DFT results

We ran harmonic transition-state theory on RPBE//rev-vdW-DF2 on the loss of one H atom from adsorbed BH₃ to the Mo(110) surface, leaving BH₂* and H*, at a (CH₃)₃CN precoverage of 1.7 per nm² (1.75 nm² cell) and found that its lg(k_fwd/s⁻¹) at 200 °C is 10.8, its lg(k_fwd/s⁻¹) at 300 °C is 11.3, its lg(k_fwd/s⁻¹) at 400 °C is 11.7 and its log10 of the backward rate constant in site⁻¹ s⁻¹ at 300 °C and unit coverages is 7.6.
We ran harmonic transition-state theory on rev-vdW-DF2 on the surface reaction CH₂CCC(ads) + O(ads) → CHCCC(ads) + OH(ads) on Ru(0001) (remark: this method missed its lab check on barriers) and found that its base-10 logarithm of the per-site forward rate constant in s⁻¹ at 200 °C and unit coverages is -3.4, its base-10 logarithm of the per-site forward rate constant in s⁻¹ at 300 °C and unit coverages is -0.4, its base-10 logarithm of the per-site forward rate constant in s⁻¹ at 400 °C and unit coverages is 1.7 and its log10 of the backward rate constant in site⁻¹ s⁻¹ at 300 °C and unit coverages is 3.9.
We ran harmonic transition-state theory on optB88-vdW//rev-vdW-DF2 on SiClF* dissociation to SiF* + Cl* over the Ru/Si-terminated CsCl-type RuSi(110) slab (remark: the same calculation in rev-vdW-DF2 missed its lab check on barriers) and found that its lg(k_fwd/s⁻¹) at 200 °C is 5.8, its lg(k_fwd/s⁻¹) at 300 °C is 7.0, its lg(k_fwd/s⁻¹) at 400 °C is 7.8 and its log10 of the backward rate constant in site⁻¹ s⁻¹ at 300 °C and unit coverages is 11.4.
We ran harmonic transition-state theory on rev-vdW-DF2 on the reaction Me-amd* → CH3NC(CH3)NCH2* + H* on Rh(111) (Me-amd: N,N'-dimethylacetamidinate) (remark: this method missed its lab check on barriers) and found that its lg(k_fwd/s⁻¹) at 200 °C is 9.6, its lg(k_fwd/s⁻¹) at 300 °C is 10.2, its lg(k_fwd/s⁻¹) at 400 °C is 10.6 and its log10 of the backward rate constant in site⁻¹ s⁻¹ at 300 °C and unit coverages is 6.0.